First-principles data

- GeZr3O8 (space group P-4m2): LAK hole eff. mass (directional harmonic avg.) 1.405 m_0
- Sr2NiPtO6 (space group P-3m1), on the lattice of Ba2NiPtO6: r2SCAN hole eff. mass (directional harmonic avg.) 2.876 m_0
- orthorhombic Nb2O5 (space group Pnma): optB86b-vdW (remark: doubtful) hole eff. mass (directional harmonic avg.) 3.218 m_0
- orthorhombic CsAlTe2 (space group Ama2): r2SCAN (remark: doubtful) hole eff. mass (directional harmonic avg.) 1.498 m_0
- tetragonal CaAl2Te4 (space group I422), (110) plane strained biaxially by +2%: PBEsol hole eff. mass (directional harmonic avg.) 0.475 m_0, E(ε) − E(0) 5.049 meV per atom, average in-plane stress (tensile positive) 1.370 GPa
- monoclinic In2AlPAs2 (space group Pm): r2SCAN hole eff. mass (directional harmonic avg.) 0.159 m_0
- orthorhombic CH2ClI (space group Pna21), (001) plane strained biaxially by -1%: r2SCAN hole eff. mass (directional harmonic avg.) 2.599 m_0
- tetragonal K2LiAg3V2O8 (space group P-4), (001) plane strained biaxially by +1%: r2SCAN hole eff. mass (directional harmonic avg.) 1.638 m_0, E(ε) − E(0) 0.521 meV per atom, average in-plane stress (tensile positive) 0.646 GPa
- orthorhombic MgAsP (space group Pna21): WC hole eff. mass (directional harmonic avg.) 0.817 m_0
- rhombohedral CdScSbS (space group R3m): r2SCAN (remark: doubtful) hole eff. mass (directional harmonic avg.) 1.228 m_0
- triclinic C16H22O8 (space group P-1), pressurized to 1 GPa: r2SCAN+D3(BJ) (remark: doubtful: two programs disagree under rVV10) hole eff. mass (directional harmonic avg.) 2.409 m_0
- monoclinic SiO2 (space group P21/c), (100) plane strained biaxially by -2.25%: optB86b-vdW hole eff. mass (directional harmonic avg.) 2.577 m_0